Relaxed structures from a DFT study of La on Al's site near the interface of amorphous Al2O3 on amorphous InGa3Zn2O8

They can include metastable forms and reference structures, such as a clean host or a free molecule. Learned potentials proposed many of the starting structures, and made any amorphous part.

A periodic cell (Al51Ga30In10LaO158Zn20, charge -1, net moment 1 μB), relaxed in r2SCAN:
270
Lattice="11 0 0 0 11 0 0 0 25.3497" pbc="T T T"
Ga 8.367 3.921 0.227
O 7.869 9.398 0.202
O 0.283 9.917 0.263
In 2.496 3.914 0.459
Zn 7.588 0.364 0.714
Zn 3.608 0.696 0.704
O 5.581 7.198 0.659
Ga 9.585 9.112 0.916
Ga 5.529 5.25 0.963
Ga 3.427 7.358 1.013
O 8.956 5.488 1.126
O 5.763 3.22 1.199
O 3.672 5.485 1.155
O 1.51 7.747 1.204
In 10.997 6.198 1.288
O 8.996 2.845 1.599
O 2.979 2.298 1.689
Zn 10.934 2.86 1.728
O 3.29 10.088 1.695
O 0.352 0.975 1.781
Zn 1.423 9.77 1.906
O 6.256 0.383 2.149
O 8.984 10.588 2.095
O 0.82 4.451 2.322
O 9.852 7.824 2.31
Ga 6.028 2.124 2.612
Zn 8.287 6.433 2.726
O 5.998 5.535 2.786
O 3.932 7.822 2.776
O 7.234 8.031 3.008
Ga 10.252 0.39 3.202
Zn 8.731 3.707 3.274
Ga 5.622 7.307 3.349
Ga 3.841 9.857 3.423
In 7.271 10.038 3.426
Ga 2.817 2.031 3.478
O 0.371 9.848 3.604
O 0.908 6.707 3.823
O 7.294 2.506 3.883
O 4.641 2.558 3.854
Zn 4.746 4.599 3.887
Ga 10.701 8.089 3.941
O 2.862 0.342 4.095
Ga 1.276 4.793 4.096
O 10.013 1.928 4.277
O 8.723 5.3 4.267
Zn 2.745 7.15 4.286
O 5.415 9.752 4.353
O 1.771 2.961 4.618
O 3.096 5.258 4.658
O 8.688 10.737 4.824
O 2.946 8.911 5.013
Zn 1.617 10.37 5.136
Ga 8.291 1.578 5.168
O 5.218 7.229 5.17
Ga 5.443 2.481 5.57
O 5.883 4.284 5.587
O 10.019 8.025 5.613
O 0.495 4.721 5.822
Ga 4.622 8.85 5.948
O 6.624 1.149 6.022
Zn 10.654 2.936 5.957
In 7.787 5.058 6.156
O 8.68 2.948 6.449
Zn 4.781 5.853 6.383
In 2.369 3.874 6.643
Zn 10.723 6.351 6.56
In 9.105 9.615 6.611
O 4.014 2.467 6.739
O 0.54 10.338 6.675
O 4.527 10.458 6.935
O 7.079 9.177 7.143
Ga 6.304 10.829 7.321
O 0.873 2.538 7.535
O 9.144 5.835 7.463
O 1.283 7.087 7.465
O 6.309 6.008 7.635
O 3.641 5.134 7.742
O 4.208 8.059 7.745
Ga 0.833 8.791 7.748
Zn 1.409 0.687 7.768
O 8.85 0.313 7.917
Ga 4.424 1.923 8.441
In 7.999 2.245 8.409
O 10.081 8.978 8.488
O 6.116 1.177 8.636
Ga 3.841 9.812 8.617
Zn 2.882 6.76 8.652
In 6.176 7.838 8.735
O 3.125 0.732 8.838
Ga 5.446 4.849 8.939
O 2.022 9.52 8.884
O 7.11 4.017 9.18
Zn 8.774 5.106 9.18
O 9.574 3.222 9.433
Ga 0.366 2.81 9.465
O 1.771 4.057 9.649
O 5.47 9.712 9.571
Ga 9.622 10.87 9.6
O 0.244 0.869 9.688
O 4.539 3.293 9.65
Ga 9.479 7.942 9.894
O 4.881 6.325 9.964
O 7.744 7.423 10.018
Zn 1.908 0.035 10.319
O 8.232 0.914 10.424
O 9.991 6.243 10.361
Zn 6.33 0.209 10.498
O 2.099 7.021 10.523
Ga 3.109 3.38 10.786
In 0.8 5.466 10.982
O 9.844 9.496 10.967
O 3.005 9.803 11.268
O 2.503 1.744 11.43
O 0.104 3.418 11.485
In 9.083 2.49 11.557
Zn 7.974 6.315 11.701
Ga 4.519 6.334 11.766
Ga 2.201 8.303 11.853
O 5.31 0.992 11.971
O 3.579 4.675 12.041
O 8.443 4.461 12.354
Zn 3.748 0.075 12.475
O 6.169 6.76 12.473
Ga 1.273 1.519 12.809
Ga 9.873 9.127 12.788
O 3.566 7.514 12.9
O 10.443 1.399 12.976
O 0.691 5.887 13.039
O 8.546 7.846 12.952
O 0.691 8.497 13.042
O 7.987 1.623 13.288
Ga 6.182 1.785 13.336
O 2.068 0.008 13.507
O 5.941 3.615 13.603
Ga 6.782 8.179 13.55
Zn 3.978 4.019 13.78
La 10.779 3.999 13.795
O 6.537 9.968 13.783
Al 7.574 4.253 13.878
O 1.73 2.808 13.996
Al 0.736 7.145 14.226
O 9.7 10.073 14.371
Ga 9.363 0.982 14.533
Al 3.78 7.531 14.708
O 7.484 5.789 14.784
O 8.79 3.542 14.922
O 4.233 5.728 14.975
O 5.556 1.363 15.097
O 5.752 7.662 15.121
O 3.403 9.28 15.127
O 2.134 6.851 15.222
Al 2.053 10.471 15.164
O 10.314 7.243 15.297
Al 6.503 10.833 15.287
O 3.417 3.459 15.625
Al 5.869 5.877 15.669
O 10.588 2.011 15.82
Al 1.643 2.577 15.829
Al 9.97 9.019 15.835
O 8.072 0.404 15.948
Al 2.652 5.206 15.89
Al 8.717 6.541 15.889
O 1.036 4.339 16.02
O 0.679 9.668 16.04
O 2.344 0.961 16.058
Al 4.904 2.683 16.195
O 8.305 8.294 16.155
O 5.891 4.176 16.445
O 5.782 9.846 16.534
Al 9.527 3.324 16.562
Al 6.606 8.272 16.82
Al 4.128 9.357 16.762
O 8.976 5.1 16.963
O 4.24 7.671 17.148
O 6.799 6.42 17.193
O 7.966 2.774 17.339
Al 7.299 4.414 17.476
Al 7.977 1.07 17.607
O 2.762 5.363 17.642
O 2.942 10.194 17.634
O 4.45 1.922 17.685
O 1.659 2.567 17.806
Al 1.188 9.62 17.792
Al 2.784 1.021 17.932
O 10.359 3.426 18.213
Al 1.3 4.375 18.195
Al 3.01 7.019 18.207
O 1.525 7.952 18.223
O 10.337 9.106 18.208
O 6.579 0.486 18.448
O 9.486 0.77 18.479
O 0.199 5.731 18.505
O 6.945 8.546 18.549
O 1.009 0.223 18.607
Al 0.044 1.804 18.568
Al 9.574 5.057 18.955
Al 7.347 6.848 19.009
Al 10.874 7.432 18.952
O 9.102 6.863 19.071
O 7.558 4.847 19.159
Al 5.233 1.51 19.259
Al 9.586 10.236 19.397
Al 6.457 9.987 19.582
O 3.485 0.93 19.691
O 4.754 9.357 19.662
O 3.533 6.834 19.855
O 1.931 4.294 20.044
O 6.057 2.903 20.145
O 6.028 6.466 20.146
O 0.561 1.904 20.281
O 8.104 10.152 20.292
Al 1.092 0.163 20.509
Al 6.208 4.707 20.563
O 2.179 9.74 20.609
O 5.779 0.461 20.722
O 9.889 4.711 20.677
O 0.311 7.46 20.673
Al 4.964 7.849 20.665
Al 3.849 10.466 20.723
Al 3.009 5.492 20.837
O 10.559 10.331 20.824
Al 1.395 3.07 21.231
O 4.442 4.59 21.379
Al 6.661 1.831 21.514
O 6.371 8.72 21.476
Al 0.156 5.818 21.565
Al 1.826 8.153 21.558
O 3.687 8.266 21.922
Al 7.742 9.633 21.946
O 8.343 2.368 21.972
O 7.274 4.89 22.044
O 1.911 6.256 21.983
Al 8.959 4.228 22.143
O 1.113 0.416 22.307
O 2.764 2.474 22.252
O 0.511 4.005 22.408
O 3.984 10.955 22.521
Al 10.737 10.2 22.634
Al 4.204 3.41 22.678
O 9.862 6.039 22.772
O 9.208 9.073 22.76
O 7.213 0.141 22.896
O 5.706 2.494 22.861
Al 2.57 0.864 23.08
O 0.91 8.83 23.051
O 5.094 6.422 23.336
Al 8.552 1.427 23.489
Al 6.657 5.785 23.451
Al 4.287 7.924 23.513
Al 5.463 10.84 23.534
Al 9.338 7.479 23.569
O 10.036 0.515 23.896
O 9.326 3.753 23.932
O 7.653 7.141 24.026
Al 0.09 3.987 24.089
O 5.485 9.161 24.107
O 4.086 3.518 24.433
O 2.958 8.027 24.65
O 2.157 0.595 24.731
Al 5.749 2.629 24.78
O 6.691 4.609 24.828
Al 1.13 8.397 24.801
O 5.165 0.897 24.905
O 7.578 1.965 24.88
O 0.961 5.195 25.009
O 10.35 7.712 25.001
O 0.558 2.62 25.104
Al 6.66 8.224 25.067
Al 0.446 0.779 25.258

A periodic cell (Al51Ga30In10LaO158Zn20), relaxed in r2SCAN:
270
Lattice="11 0 0 0 11 0 0 0 25.3497" pbc="T T T"
Ga 8.363 3.903 0.222
O 7.86 9.385 0.213
O 0.277 9.909 0.267
In 2.5 3.906 0.442
Zn 7.563 0.345 0.698
Zn 3.603 0.695 0.69
O 5.592 7.194 0.692
Ga 9.58 9.103 0.914
Ga 5.531 5.243 0.956
Ga 3.417 7.343 1.012
O 8.946 5.47 1.141
O 5.762 3.21 1.198
O 3.672 5.473 1.16
O 1.502 7.736 1.208
In 10.983 6.189 1.271
O 8.992 2.834 1.606
O 2.972 2.298 1.687
Zn 10.933 2.863 1.713
O 3.283 10.1 1.705
O 0.35 0.978 1.772
Zn 1.423 9.753 1.897
O 8.977 10.577 2.104
O 6.253 0.374 2.152
O 0.794 4.458 2.337
O 9.85 7.814 2.313
Ga 6.027 2.115 2.607
Zn 8.286 6.431 2.729
O 5.995 5.521 2.788
O 3.921 7.822 2.773
O 7.235 8.018 3.047
Ga 10.257 0.388 3.179
Zn 8.7 3.72 3.254
Ga 5.612 7.296 3.328
Ga 3.835 9.865 3.427
In 7.264 10.028 3.421
Ga 2.81 2.027 3.473
O 0.366 9.845 3.598
O 7.286 2.496 3.889
O 4.638 2.552 3.852
Zn 4.735 4.589 3.873
O 0.908 6.709 3.862
Ga 10.699 8.088 3.939
O 2.856 0.346 4.109
Ga 1.268 4.795 4.1
O 10.02 1.889 4.293
O 8.717 5.291 4.275
Zn 2.751 7.148 4.288
O 5.407 9.766 4.36
O 1.768 2.957 4.62
O 3.095 5.248 4.662
O 8.653 10.721 4.845
O 2.934 8.914 5.014
Zn 1.603 10.369 5.129
Ga 8.294 1.567 5.162
O 5.192 7.233 5.155
Ga 5.45 2.479 5.558
O 5.883 4.281 5.585
O 10.017 8.028 5.613
O 0.498 4.708 5.833
Zn 10.664 2.92 5.948
Ga 4.609 8.852 5.942
O 6.631 1.164 6.048
In 7.78 5.046 6.159
O 8.693 2.936 6.444
Zn 4.771 5.852 6.363
Zn 10.72 6.346 6.546
In 2.373 3.858 6.632
In 9.101 9.61 6.611
O 4.027 2.469 6.737
O 0.524 10.337 6.664
O 4.522 10.457 6.936
O 7.081 9.18 7.158
Ga 6.295 10.825 7.319
O 9.139 5.832 7.449
O 0.884 2.52 7.534
O 1.277 7.087 7.455
O 6.295 6.019 7.618
O 3.634 5.13 7.725
O 4.196 8.064 7.748
Ga 0.825 8.788 7.734
Zn 1.408 0.663 7.78
O 8.865 0.306 7.919
Ga 4.434 1.924 8.438
In 8.004 2.229 8.394
O 10.078 8.969 8.48
O 6.121 1.17 8.641
Zn 2.875 6.754 8.639
Ga 3.836 9.815 8.621
In 6.164 7.837 8.733
O 3.136 0.739 8.839
Ga 5.438 4.851 8.915
O 2.005 9.557 8.853
O 7.105 4.011 9.109
Zn 8.773 5.099 9.166
O 9.569 3.215 9.418
Ga 0.364 2.81 9.464
O 4.539 3.3 9.639
O 1.768 4.061 9.635
O 5.471 9.711 9.568
Ga 9.627 10.868 9.601
O 0.244 0.868 9.687
Ga 9.471 7.938 9.885
O 4.875 6.317 9.952
O 7.74 7.409 9.999
Zn 1.922 0.056 10.325
O 9.991 6.238 10.334
O 8.237 0.915 10.414
Zn 6.332 0.207 10.499
O 2.078 7.028 10.496
Ga 3.106 3.384 10.773
In 0.795 5.466 10.975
O 9.831 9.494 10.954
O 3.009 9.794 11.242
O 2.491 1.752 11.41
O 0.095 3.424 11.463
In 9.091 2.485 11.555
Zn 7.972 6.312 11.695
Ga 4.522 6.326 11.758
Ga 2.198 8.298 11.837
O 5.306 0.983 11.963
O 3.571 4.675 12.027
O 8.433 4.453 12.326
Zn 3.769 0.033 12.482
O 6.17 6.761 12.455
Ga 1.286 1.51 12.808
Ga 9.871 9.127 12.784
O 3.563 7.511 12.878
O 8.544 7.848 12.926
O 10.453 1.392 12.955
O 0.678 5.892 13.021
O 0.687 8.496 13.017
O 7.991 1.613 13.261
Ga 6.185 1.781 13.325
Ga 6.783 8.176 13.543
O 2.083 10.996 13.488
O 5.939 3.611 13.573
Zn 3.975 4.013 13.77
La 10.787 3.997 13.794
O 6.53 9.967 13.763
Al 7.572 4.252 13.859
O 1.743 2.808 13.977
Al 0.731 7.149 14.213
O 9.703 10.07 14.363
Ga 9.367 0.98 14.523
Al 3.78 7.528 14.693
O 7.485 5.79 14.76
O 8.789 3.534 14.897
O 4.232 5.724 14.953
O 5.557 1.36 15.079
O 5.749 7.658 15.102
O 3.411 9.279 15.105
O 2.133 6.852 15.201
Al 2.06 10.468 15.154
O 10.311 7.245 15.284
Al 6.504 10.828 15.274
O 3.419 3.458 15.615
Al 5.868 5.874 15.652
O 10.585 2.01 15.793
Al 1.653 2.58 15.818
Al 9.971 9.019 15.844
O 8.071 0.404 15.93
Al 2.65 5.207 15.876
Al 8.714 6.54 15.877
O 2.347 0.961 16.04
O 1.036 4.338 15.986
O 0.687 9.663 16.021
O 8.299 8.293 16.135
Al 4.906 2.68 16.183
O 5.895 4.173 16.422
Al 9.524 3.32 16.547
O 5.784 9.841 16.519
Al 4.13 9.352 16.745
Al 6.606 8.268 16.809
O 8.976 5.093 16.942
O 4.237 7.665 17.129
O 6.801 6.416 17.174
O 7.963 2.77 17.32
Al 7.298 4.411 17.462
Al 7.977 1.067 17.591
O 2.758 5.361 17.628
O 2.945 10.192 17.614
O 4.452 1.92 17.672
O 1.659 2.566 17.789
Al 1.192 9.617 17.774
Al 2.786 1.018 17.92
O 10.355 3.418 18.198
Al 1.309 4.37 18.202
Al 3.01 7.016 18.197
O 1.524 7.95 18.211
O 10.329 9.102 18.171
O 6.579 0.485 18.433
O 9.484 0.761 18.465
O 0.201 5.721 18.497
O 6.944 8.541 18.536
O 1.011 0.218 18.593
Al 0.042 1.798 18.559
Al 9.573 5.049 18.943
Al 10.875 7.425 18.935
Al 7.347 6.843 18.997
O 7.558 4.845 19.144
O 9.103 6.858 19.051
Al 5.234 1.51 19.247
Al 9.582 10.225 19.379
Al 6.457 9.989 19.561
O 3.488 0.927 19.677
O 4.759 9.354 19.659
O 3.532 6.829 19.844
O 1.937 4.284 20.037
O 6.055 2.903 20.138
O 6.029 6.463 20.137
O 0.563 1.896 20.27
O 8.1 10.135 20.28
Al 1.091 0.154 20.497
Al 6.208 4.706 20.555
O 2.185 9.736 20.604
O 5.783 0.459 20.711
O 9.884 4.708 20.667
O 0.309 7.459 20.658
Al 4.964 7.845 20.658
Al 3.853 10.469 20.712
Al 3.009 5.489 20.83
O 10.559 10.317 20.806
Al 1.393 3.062 21.224
O 4.443 4.593 21.382
Al 6.659 1.833 21.504
Al 1.825 8.147 21.547
O 6.363 8.703 21.493
Al 0.15 5.817 21.55
O 3.684 8.244 21.919
Al 7.737 9.621 21.936
O 8.341 2.36 21.972
O 7.273 4.885 22.04
O 1.903 6.248 21.972
Al 8.96 4.222 22.137
O 2.763 2.467 22.247
O 1.106 0.408 22.297
O 0.504 3.995 22.399
O 3.984 10.947 22.514
Al 10.734 10.188 22.619
Al 4.203 3.403 22.671
O 9.864 6.035 22.766
O 9.205 9.067 22.753
O 7.212 0.126 22.897
O 5.706 2.486 22.858
O 0.907 8.821 23.046
Al 2.565 0.853 23.068
Al 6.657 5.775 23.449
O 5.09 6.41 23.379
Al 8.545 1.406 23.481
Al 4.28 7.916 23.511
Al 5.461 10.826 23.529
Al 9.335 7.473 23.56
O 10.035 0.505 23.893
O 9.324 3.759 23.934
O 7.654 7.13 24.029
Al 0.089 3.983 24.079
O 5.475 9.15 24.117
O 4.087 3.505 24.429
O 2.153 0.586 24.722
O 2.953 8.02 24.655
Al 5.75 2.62 24.772
O 6.691 4.597 24.829
Al 1.125 8.39 24.795
O 5.172 0.885 24.906
O 7.582 1.956 24.878
O 0.961 5.187 25.008
O 10.342 7.704 25
O 0.558 2.617 25.099
Al 6.653 8.209 25.064
Al 0.441 0.772 25.245

A periodic cell (Al51Ga30In10LaO158Zn20, charge +1, net moment 1 μB), relaxed in r2SCAN:
270
Lattice="11 0 0 0 11 0 0 0 25.3497" pbc="T T T"
Ga 8.312 3.905 0.248
O 7.845 9.374 0.2
O 0.283 9.915 0.271
In 2.496 3.902 0.451
Zn 7.529 0.32 0.63
O 5.555 7.196 0.619
Zn 3.596 0.675 0.711
Ga 5.517 5.243 0.941
Ga 9.582 9.105 0.889
Ga 3.467 7.363 0.969
O 3.667 5.479 1.142
O 8.971 5.473 1.058
O 5.796 3.208 1.186
In 0.01 6.208 1.247
O 1.536 7.743 1.171
O 8.982 2.823 1.593
O 2.991 2.288 1.687
Zn 10.92 2.855 1.717
O 3.308 10.046 1.681
O 0.371 0.981 1.792
Zn 1.442 9.716 1.893
O 6.266 0.353 2.138
O 8.998 10.572 2.07
O 0.803 4.449 2.286
O 9.866 7.808 2.285
Ga 6.031 2.093 2.587
Zn 8.299 6.399 2.655
O 6.018 5.517 2.759
O 3.974 7.788 2.769
O 7.266 7.982 3.012
Ga 10.271 0.357 3.177
Zn 8.716 3.66 3.266
Ga 5.655 7.275 3.386
Ga 3.884 9.815 3.398
In 7.31 9.998 3.369
Ga 2.823 1.994 3.469
O 0.394 9.826 3.595
O 4.648 2.539 3.834
O 0.937 6.712 3.788
O 7.276 2.462 3.902
Zn 4.763 4.58 3.854
Ga 10.71 8.068 3.917
Ga 1.255 4.804 4.036
O 2.917 0.304 4.091
O 8.762 5.276 4.204
Zn 2.781 7.111 4.241
O 10.013 1.892 4.266
O 5.465 9.664 4.315
O 1.73 2.926 4.582
O 3.09 5.206 4.601
O 8.712 10.689 4.802
O 3.003 8.849 5.015
Zn 1.673 10.296 5.104
Ga 8.317 1.524 5.152
O 5.291 7.135 5.225
Ga 5.515 2.454 5.515
O 5.924 4.272 5.546
O 10.081 8.009 5.612
O 0.492 4.745 5.769
Zn 10.717 2.933 5.87
Ga 4.696 8.799 5.911
O 6.678 1.124 6.053
In 7.838 5.034 6.072
O 8.726 2.953 6.413
In 2.414 3.896 6.487
Zn 4.852 5.746 6.479
Zn 10.771 6.361 6.583
In 9.137 9.588 6.586
O 4.058 2.494 6.666
O 0.655 10.305 6.681
O 4.588 10.414 6.887
O 7.132 9.137 7.155
O 9.132 5.849 7.414
Ga 6.342 10.8 7.369
O 0.957 2.593 7.514
Zn 1.48 0.717 7.677
O 3.503 5.148 7.699
O 1.215 7.082 7.691
O 4.299 8.022 7.727
O 6.371 5.767 7.766
Ga 0.889 8.839 7.841
O 8.882 0.325 7.869
In 8.053 2.244 8.311
Ga 4.422 1.982 8.377
O 10.107 9.04 8.477
O 6.12 1.259 8.602
Zn 2.968 6.799 8.586
Ga 3.91 9.797 8.565
O 3.177 0.72 8.733
In 6.225 7.773 8.698
O 2.144 9.43 9.009
Ga 5.625 4.783 9.203
Zn 8.879 5.18 9.161
Ga 0.369 2.674 9.36
O 9.664 3.294 9.42
O 0.358 0.765 9.495
O 5.571 9.741 9.471
O 4.46 3.337 9.632
O 7.252 3.902 9.617
Ga 9.659 10.916 9.578
O 7.824 7.294 9.93
Ga 9.51 7.977 9.853
O 4.991 6.318 9.992
O 1.495 3.937 10.163
O 10.183 6.33 10.243
Zn 2.121 0.083 10.303
O 8.185 0.923 10.334
Zn 6.282 0.271 10.457
O 2.566 7.155 10.749
Ga 3.131 3.366 10.917
In 1.017 5.83 10.9
O 9.771 9.524 10.93
In 8.425 2.786 11.257
O 2.557 1.703 11.408
O 3.26 9.915 11.354
O 10.514 2.207 11.63
Ga 4.288 6.524 11.725
Zn 7.742 6.468 11.706
O 5.424 1.037 12.031
O 3.604 4.733 12.075
Ga 2.302 8.578 12.083
O 8.396 4.659 12.283
O 5.982 6.906 12.456
O 10.753 1.117 12.608
Ga 9.8 9.143 12.727
Zn 4.333 10.56 12.828
Ga 1.664 1.161 12.907
O 0.717 5.71 12.945
O 8.345 8.014 12.941
O 0.596 8.389 12.918
O 3.545 7.674 13.141
Ga 6.255 1.838 13.423
O 8.118 1.779 13.354
La 10.807 3.713 13.484
O 6.06 3.669 13.618
Ga 6.59 8.215 13.619
O 2.293 10.658 13.66
Zn 4.172 4.216 13.81
O 6.073 10.023 13.838
Al 7.643 4.425 13.872
O 1.731 2.605 13.951
Al 0.718 7.011 14.1
O 9.709 10.118 14.304
Ga 9.22 0.921 14.642
O 9.032 3.991 14.834
O 7.382 5.883 14.814
Al 3.734 7.572 14.987
O 5.484 1.44 15.134
O 4.204 5.771 15.071
O 10.284 7.232 15.109
O 2.031 6.816 15.223
O 5.772 7.716 15.254
O 3.515 9.274 15.428
Al 2.164 10.383 15.424
Al 6.245 10.845 15.42
O 10.419 1.977 15.646
O 3.362 3.498 15.571
Al 10.008 8.976 15.7
Al 1.661 2.588 15.772
O 0.88 4.258 15.787
Al 5.818 5.935 15.807
Al 8.77 6.502 15.797
O 7.906 0.336 15.924
Al 2.499 5.171 15.852
O 2.311 0.993 16.083
O 0.627 9.641 16.101
Al 4.822 2.752 16.249
O 8.395 8.274 16.158
Al 9.66 3.486 16.453
O 5.849 4.205 16.513
O 5.758 9.804 16.714
Al 6.743 8.299 16.853
O 8.978 5.184 17.008
O 8.036 2.817 17.107
O 4.079 7.518 17.148
Al 4.153 9.266 17.221
O 6.772 6.447 17.278
Al 7.329 4.411 17.465
Al 7.94 1.138 17.559
O 2.591 5.262 17.606
O 2.793 10.214 17.633
O 4.362 1.957 17.711
O 1.58 2.589 17.78
Al 1.068 9.601 17.887
Al 2.688 1.048 17.96
O 10.345 3.452 18.188
Al 2.848 6.891 18.212
O 1.451 7.928 18.277
O 6.553 0.575 18.434
O 9.432 0.804 18.441
Al 1.237 4.327 18.37
O 10.306 9.107 18.37
O 0.924 0.253 18.626
Al 10.969 1.817 18.591
O 0.17 5.728 18.59
O 7.009 8.56 18.585
Al 9.531 5.059 18.997
Al 7.329 6.841 19.044
Al 10.804 7.434 19.049
O 7.561 4.764 19.169
O 9.063 6.839 19.189
Al 5.172 1.522 19.269
O 4.659 9.326 19.404
Al 9.531 10.302 19.433
Al 6.426 9.989 19.58
O 3.385 0.933 19.693
O 3.496 6.757 19.819
O 1.933 4.271 20.105
O 5.997 6.415 20.133
O 6.042 2.828 20.201
O 0.513 1.94 20.289
O 8.048 10.293 20.311
Al 1.058 0.19 20.52
Al 4.911 7.816 20.534
Al 6.191 4.64 20.564
O 2.127 9.743 20.586
O 5.626 0.376 20.659
O 9.9 4.68 20.701
Al 3.826 10.447 20.683
O 0.259 7.447 20.759
Al 3.011 5.478 20.897
O 10.508 10.39 20.855
Al 1.389 3.038 21.279
O 6.306 8.788 21.261
O 4.437 4.554 21.392
Al 6.655 1.677 21.568
Al 0.154 5.791 21.621
Al 1.78 8.174 21.561
O 3.689 8.297 21.821
O 8.332 2.365 21.948
Al 7.67 9.66 21.923
O 7.255 4.88 22.038
O 1.915 6.277 22.014
Al 8.919 4.21 22.109
O 1.077 0.453 22.312
O 2.761 2.452 22.274
O 0.538 4.014 22.436
O 3.932 10.92 22.516
Al 10.683 10.235 22.645
Al 4.208 3.372 22.684
O 9.143 9.08 22.744
O 7.068 0.149 22.793
O 9.836 5.965 22.837
O 5.688 2.441 22.872
O 0.883 8.871 23.046
Al 2.547 0.843 23.085
O 5.064 6.426 23.278
Al 6.623 5.785 23.424
Al 4.265 7.932 23.433
Al 9.315 7.473 23.546
Al 5.411 10.835 23.519
Al 8.737 1.728 23.562
O 10.037 0.557 23.934
O 9.325 3.587 23.912
O 7.623 7.144 23.979
O 5.49 9.137 24.026
Al 0.089 3.987 24.099
O 4.093 3.5 24.441
O 2.959 8.04 24.599
O 2.154 0.577 24.74
Al 5.733 2.588 24.771
O 6.687 4.625 24.812
Al 1.135 8.413 24.779
O 5.164 0.855 24.93
O 7.558 1.966 24.874
O 0.963 5.198 24.996
O 10.34 7.722 24.972
Al 6.636 8.216 25.027
O 0.572 2.623 25.113
Al 0.455 0.772 25.276
